Task: estimate the r2SCAN with HSE06 band edges result for Pb on Li's site in ferroelectric LiNbO3 (R3c) (with the pure elements as reservoirs) (remark: not checked against measurements).
Answer: defect formation enthalpy with the Fermi energy at midgap 2.91 eV and equilibrium charge state for a mid-gap Fermi level 3 e

Q: What does DFT-PBEsol give for InAs (#216) (pulled along [100] under a steady isostatic pressure of 8 GPa, otherwise free to deform, stress and strain zeroed after pressurization) (remark: past the first instability in r2SCAN)?
A: The true tensile stress σ at ε = 30% is 13.1 GPa.